{"compound": "ordered Na0.5Li0.5Cl", "space_group": "P4/mmm, #123", "method": "GGA-PBEsol", "shear modulus (VRH average) [GPa]": 18.24, "isotropic Young's modulus in the Voigt–Reuss–Hill (VRH) scheme [GPa]": 45.42, "C11 [GPa]": 53.02, "C12 [GPa]": 21.53, "C13 [GPa]": 14.58}
{"compound": "hcp Fe", "space_group": "P63/mmc, #194", "method": "PET-MAD-S 1.6 (machine-learned potential)", "K0 [GPa]": 268, "experimental value": "Fe (α, Im-3m): bulk modulus = 170 GPa"}